We ran harmonic transition-state theory on r²SCAN+rVV10//rev-vdW-DF2 on the reaction SiF2CH3* → SiFCH3* + F* on Si-terminated Mo3Si(110) (remark: the same calculation in rev-vdW-DF2 missed its lab check on barriers) and found that its log10 of the forward rate constant in s⁻¹ at 200 °C is 8.8, its log10 of the forward rate constant in s⁻¹ at 300 °C is 9.5, its log10 of the forward rate constant in s⁻¹ at 400 °C is 10.0 and its common logarithm of the rate constant of the back reaction in s⁻¹ per site, at 300 °C and unit coverages is 11.1.
We ran ωB97M-V//ωB97X-D3(BJ) on the gas-phase dissociative electron attachment e⁻ + WF5(OSiMe3) → WF4(OSiMe3)⁻ + F (remark: not checked against measurements; a ground state's spin is unsure) and found that its thermochemical threshold at 0 K is 3.07 eV.
When a single Ir adatom at a close-packed step of Ir(100) is calculated with RPBE (remark: the same calculation in r2SCAN+rVV10 missed its lab check on metal adatoms), the atomic adsorption energy at the ascending step edge, relative to the free atom (negative if bound) is -6.190 eV.
We ran DFT-r2SCAN on the vacancy–H complex (v_Si–Hᵢ) in beta-silicon nitride (net charge -3 e) and found that its mean Bader charge on 2 Si atoms at 3.1 Å from the defect centre is 3.07 e, its mean Bader charge on 2 N atoms at 3.2 Å from the defect centre is -2.31 e and its mean Bader charge on 2 Si atoms at 3.2 Å from the defect centre is 3.07 e.
We ran ωB97M-V/C-PCM//B3LYP-D4 on the aqueous cleavage of the Si-N bond of Si(NHSiH3)2F-NHSiH3 (a cluster model of silicon nitride) by water (helped by HF) (3 further explicit waters, etchant at 1 mol/L, associative path) (remark: this method missed its lab check) and found that its Gibbs free energy of TS3 (Si-N bond cleavage) relative to the separated reactants at 25 °C is 34.7 kJ/mol and its G_rel of the product complex (25 °C, reference: infinitely separated reactants) is -5.8 kJ/mol.
We ran HSE06+rVV10 on r²SCAN+rVV10 geometries on one Hf atom on free-standing monolayer GaS with one S vacancy in the upper face (where it lands from above, in a periodic sheet of 63 atoms) and found that its highest occupied eigenvalue aligned to the electrostatic vacuum potential on the atom's side is -5.43 eV and its lowest unoccupied level relative to vacuum on the atom side is -3.70 eV.
We ran DFT-HSE06 on the Ti–vacancy complex (Ti_Si–v_Si) in 4H-silicon carbide (4H polytype, charge -2, spin 1, on the hexagonal site of Si and the quasi-cubic site of Si, about Cs symmetry, nucleus: Ti with 4 C at 1.85 to 2.10 Å, part of the defect, 4.4 Å from the atom with the most spin) (remark: not checked against measurements) and found that its nuclear quadrupole coupling constant C_Q of ⁴⁷Ti is -37.3 MHz and its asymmetry of the EFG tensor is 0.51.
When an excess Cu atom in non-crystalline Ge₂As₃Se₅ (charge state q = 0, arithmetic mean over cells) is calculated with DFT-r2SCAN (remark: not checked against measurements; a learned potential made the glass; charge or spin leaves the guest in some cells; the guest binds to a flaw of the glass in some cells), the barrier for 10 Å migration out of its deepest site is 0.89 eV.
We ran ωB97X-D3(BJ) on an intermediate formed when Ga(CH₃)₃ undergoes gas-phase ligand exchange with AlH₃ to yield GaH(CH₃)₂ and AlH₂(CH₃) (singlet state, old and new bonds both present) and found that its entropy difference ΔS vs. free reactants (298 K, 1 bar) is -150.1 J/(mol K), its gallium–aluminum interatomic distance for the additional bond joining the reactants is 2.57 Å, its Mayer bond order for the additional inter-reactant Ga-Al bond is 0.28 and its Hirshfeld group charge Q of the atoms originating from the first reactant is 0.10 e.
We ran HSE06 on r²SCAN+rVV10 geometries on wurtzite GaN with Ca on 25% of the cation sites and Hf on 25% of the cation sites (stress-free, one quasi-random Ga24Ca12Hf12N48 cell, lowest unconstrained path found for polarization reversal in 48 formula units) (remark: not checked against measurements) and found that its ferroelectric switching energy barrier is 45.0 meV per formula unit.
We ran rev-vdW-DF2 on I elimination from adsorbed cyclo[CH(SiI₂)CHCHCHCH] to adsorbed cyclo[CH(SiI)CHCHCHCH] plus adsorbed I on the Si-terminated CoSi₂(111) surface (remark: this method missed its lab check; the saddle has no imaginary mode on a rigid slab) and found that its reaction barrier measured from the adsorbed reactant is 0.06 eV.
We ran r²SCAN+rVV10 on a threefold-coordinated Si atom (C_3≡Si•) near the interface of SiO₂ on polar 4H-SiC faces (0.8 Å into the 4H-SiC from interface 1, the Si face, (0001), of 4H-SiC against SiO2, total charge 0, reaction: Si• + HF → Si-F + H) (remark: one path at one site in one model; the released atom ends up bonded, not free; not checked against measurements) and found that its energy of the reaction-path starting point relative to the neutral dangling bond and HF at infinite separation is -0.59 eV, its relative energy of the final state (zero: separated neutral dangling bond and HF gas molecule) is -2.37 eV and its energy of the separated products relative to the separated reactants is -0.16 eV.
When the gas-phase dissociation SnMe3(NSi2H6) → SnMe2(NSi2H6) + CH3 is calculated with B2GP-PLYP-D3(BJ)//ωB97X-D3(BJ) (remark: not checked against measurements), the dissociation energy at 0 K is 2.91 eV.
When the reaction [C2H5O]* + MoO2Cl2 → Cl* + [C2H5O]MoO2Cl at a full inhibitor layer of ethanol (bound by EtOH + OH* → C2H5O* + H2O; 5.4 per nm²), less one molecule per cell, on amorphous Al2O3 with 7.2 OH per nm² (1.11 nm² cell, gas at 10 Pa) is calculated with transition-state theory on HSE06-D3(BJ)//r²SCAN+rVV10 (remark: not checked against measurements; one patch of a glass that a learned potential made; the slab has a lower form; with estimated vibrations), the log10(r_net / s⁻¹) per site at 250 °C, competing reactions neglected is 3.8, the log10(r_net / s⁻¹) per site at 400 °C, competing reactions neglected is 2.8 and the log10(r_net / s⁻¹) per site at 550 °C, competing reactions neglected is 2.1.
When c-C5H5(a) → c-[CCHCHCHCH](a) + H(a) on Rh(111) is calculated with rev-vdW-DF2, the carbon-hydrogen distance in the activated complex (bond being broken) is 1.71 Å, the magnitude of the imaginary frequency at the transition state in the rigid-slab approximation is 803 cm⁻¹, the net Bader charge on the adsorbate in the activated complex is -0.22 e and the E_ZPE(TS) − E_ZPE(IS) is -0.18 eV.
When substitutional Sn on the Mo site in freestanding 2H-MoS₂ monolayer is calculated with DFT-HSE06, the most stable charge state for E_F at midgap is 0.00 e, the maximum stable defect charge q_max is 1 e and the lowest accessible stable charge state q is -2 e.
We ran HSE06 ΔSCF on r²SCAN geometries on the N–N complex (Nᵢ–Nᵢ) in diamond cubic silicon (charge 0, atom: Si with 4 Si at 2.31 to 2.36 Å, 3.3 Å from the defect) (remark: such values missed their lab check; one k-point can split like atoms by about 0.3 eV; the frozen core may make Si's shifts 10 to 20% too large) and found that its Si 2p core-electron binding energy shift (ΔCEBE) relative to the pristine lattice is -0.23 eV.
When B at the Σ19 (116)[1-10] symmetric tilt grain boundary in bcc Mo (substituting for Mo 0.9 Å from the boundary plane, one solute atom per 0.61 nm²) is calculated with DFT-r2SCAN (remark: this method missed its lab check), the ΔE_seg from a bulk Mo interstitial site (negative = attractive) is -2.63 eV.
When an O atom (bonded to 2 Ga and 1 Zn; 2.95 Å from the defect) at an O vacancy holding two H (charge 0; as two H on metals; the missing O was bonded to 1 Ga and 2 Zn; nearest metals Zn at 1.7 Å, Ga at 2.2 Å, Zn at 2.6 Å, Zn at 3.3 Å and Ga at 3.7 Å) in low-density a-InGaZnO₄ (ρ = 5.53 g/cm³) is calculated with HSE06 on r²SCAN geometries (remark: such values missed their lab check; a learned potential made the glass; includes a lasting rearrangement of the glass), the ¹⁷O quadrupole coupling constant (C_Q) is 5.72 MHz.
We ran DFT-r2SCAN on Si on Ga's site next to a vacancy of Ga in zinc-blende GaAs (F-43m) (charge -2, atom: Si with 4 As at 2.36 to 2.42 Å, part of the defect) and found that its ground-state q_Bader(Si) is 1.11 e.
We ran r²SCAN+rVV10 on ZnMe2 adsorbed on hydroxylated bixbyite In2O3(111), with 3.4 bridging OH per nm² (non-dissociative adsorption, θ = 0.56 nm⁻²) (remark: not checked against measurements; at best metastable, as a reacted form is lower in r2SCAN+rVV10) and found that its E_ads (negative for stable adsorption) is -1.06 eV.
When a free-standing (111) nanofilm (thickness 2.38 nm) of Au (gold) (Fm3̄m) (10 ML, T = 300 K, I ∥ [12̄1]) is calculated with PBEsol + non-self-consistent spin-orbit coupling on rescaled r²SCAN geometries (remark: not checked against measurements), the width-normalised ballistic conductance for a chemical potential shift of -0.2 eV is 25.5 G₀/nm, the width-normalised ballistic conductance for a chemical potential shift of -0.1 eV is 25.7 G₀/nm, the width-normalised ballistic conductance for a chemical potential shift of +0.1 eV is 26.3 G₀/nm and the width-normalised ballistic conductance for a chemical potential shift of +0.2 eV is 26.7 G₀/nm.
We ran r²SCAN+rVV10 with HSE06 band edges + a hydrogenic model with r²SCAN's band mass on a Cl substitutional on Te (Cl_Te) in tellurobismuthite (bismuth telluride) (Wyckoff site 3a, coordination number 6 with Bi ligands, mean distance 3.27 Å, optimal growth conditions for this dopant, elemental-referenced chemical potentials -1.7 eV (Cl) and -0.45 eV (Te)) (remark: not checked against measurements) and found that its defect formation energy at the valence band maximum (q = 0) is 0.51 eV.
When a Si substitutional on C (Si_C) in B₄C (boron carbide) (Cm) (Wyckoff site 2a, coordination number 6 with B ligands, mean distance 1.74 Å, optimal growth conditions for this dopant, elemental-referenced chemical potentials -0.11 eV (Si) and -0.55 eV (C)) is calculated with r²SCAN with HSE06 band edges (remark: not checked against measurements), the defect formation energy at the valence band maximum (q = 0) is 0.96 eV, the defect formation energy at the valence band maximum (q = -1) is 4.81 eV, the defect formation energy at the valence band maximum (q = -2) is 8.71 eV and the defect formation energy at mid-gap is 0.96 eV.